Calculated properties

## Al4CuRu4Nb(010) slab (Amm2, No. 38), 8.4 Å film
HSE06 results
work function: 4.74 eV